Computed values

Calculations on O3SrTc (Pnma) (transition: Néel) with r2SCAN linear response, mean field yield a T_N^MFA (linear response) of 1063 K.